Calculated properties

| Crystal | System | Method | Remark | Result |
|---|---|---|---|---|
| isolated Pd adatom on Zr(0001) | - | transition-state theory on RPBE with PBEsol's prefactor | the same calculation in r2SCAN+rVV10 missed its lab check on barriers; the program warned about an electronic state; the slab's magnetism may be an artefact | rate per path of hopping in the easiest direction (25 °C) 4.8e+08 s⁻¹; rate per path of hopping in the easiest direction (100 °C) 2.7e+09 s⁻¹; rate per path of hopping in the easiest direction (250 °C) 2e+10 s⁻¹; rate per path of hopping in the easiest direction (400 °C) 5.9e+10 s⁻¹ |
| the reaction SiH* → H* + Si* on Si-terminated Mo3Si(110) precovered with 4.4 Cl per nm² | 1.35 nm² cell | rev-vdW-DF2 | not checked against measurements | reaction energy (each species adsorbed separately) 0.22 eV |